Computed values

Task: estimate the transition-state theory on PBE0-D3(BJ) result for the gas-phase reaction BCl2(OiPr) → BCl2(OH) + propene (remark: not checked against measurements).
Answer: common logarithm of the unimolecular rate coefficient in the high-pressure limit (s⁻¹), 200 °C -10.9, common logarithm of the unimolecular rate coefficient in the high-pressure limit (s⁻¹), 300 °C -6.6 and common logarithm of the unimolecular rate coefficient in the high-pressure limit (s⁻¹), 400 °C -3.5

Task: estimate the transition-state theory on ωB97M(2)//PBE0-D3(BJ) result for the gas-phase reaction Si(NEtMe)4 → SiH(NEtMe)3 + MeN=CHMe (remark: not checked against measurements).
Answer: common logarithm of the unimolecular rate coefficient in the high-pressure limit (s⁻¹), 200 °C -22.6, common logarithm of the unimolecular rate coefficient in the high-pressure limit (s⁻¹), 300 °C -16.4 and common logarithm of the unimolecular rate coefficient in the high-pressure limit (s⁻¹), 400 °C -12.0